First-principles data

Calculations on the beryllium–chlorine complex (Be_{Si}–Cl_{C}) in 4H-silicon carbide (4H polytype, charge +1, on the C site with 4 Si at 1.89 Å and the Si site with 4 C at 1.89 to 1.90 Å, atom: Be with 3 C at 1.80 to 1.81 Å and 1 Cl at 2.25 Å, part of the defect) with r2SCAN ΔSCF (remark: such values missed their lab check, which had only other elements; functionals differ on Be's initial-state shifts) yield an initial-state part of the Be 1s shift (relative to Be on Si's site at charge -2) of 1.52 eV and a final-state (screening) part of the Be 1s shift (relative to Be on Si's site at charge -2) of 0.31 eV.